Calculated properties

## monoclinic hafnium dioxide, Mo on the Hf site (MoHf), charge +1, spin 1/2, about C1 symmetry, nucleus: Mo with 7 O at 1.89 to 2.26 Å, part of the defect and with the most spin
HSE06 results
remark: transition-metal guests' couplings missed their lab check; the orbital term is left out, and may be large
principal value of A(⁹⁵Mo) smallest in magnitude: 14.8 MHz
middle-magnitude principal component of the molybdenum-95 hyperfine interaction: 108 MHz
⁹⁵Mo principal hyperfine coupling constant of largest magnitude: 138 MHz
core-polarization contribution to the isotropic ⁹⁵Mo hyperfine constant: 19.6 MHz